Computed values

r2SCAN+rVV10//rev-vdW-DF2 run on (CH3)3CNH2 adsorbed on Rh(111) precovered with 1.9 (MeCp) per nm², 1.57 nm² cell (remark: the same calculation in rev-vdW-DF2 missed its lab check on clean surfaces; the slab's lower magnetic state isn't used; the clean surface's cell may differ in width) finished: coverage-induced change in adsorption energy from the clean surface (positive if weaker) = 0.23 eV
PBEsol on HSE06 geometries run on 2H-aluminium nitride, complex formed by a B substitutional on Al and the N self-interstitial, charge 0, spin 1/2, about Cs symmetry, nucleus: Al with 5 N at 1.86 to 2.28 Å, 2.28 Å from the atom with the most spin, mean of 2 alike finished: ²⁷Al quadrupolar coupling constant = 9.44 MHz, N↑ − N↓ in the atom's Voronoi cell = 0.022 electrons
optB88-vdW//rev-vdW-DF2 run on loss of one F atom from adsorbed Al(CH3)F2 to the surface, forming Al(CH3)F* and F*, on Al-terminated NiAl(100) (remark: this method puts whole depositions too far uphill) finished: energy of reaction with all species adsorbed separately = 0.12 eV
r2SCAN ΔSCF on r2SCAN+rVV10 geometries run on amorphous SiO2 with 4.1 Si-CH3 per nm², C atom (in C12H28HfO4; bonded to 3 H and C; one of 8 alike) of reacted Hf(OiPr)4 (split into C9H21HfO3 (on O) and C3H7O (on Si)), coverage 0.34 per nm² (remark: not checked against measurements; one small patch, and a learned potential made the glass; other products may be lower) finished: core-level C 1s binding-energy shift (relative to C bonded to 3 H and C in gaseous Hf(OiPr)4) = -0.25 eV, initial-state part of the C 1s shift (relative to C bonded to 3 H and C in gaseous Hf(OiPr)4) = 0.25 eV, final-state (screening) part of the C 1s shift (relative to C bonded to 3 H and C in gaseous Hf(OiPr)4) = -0.50 eV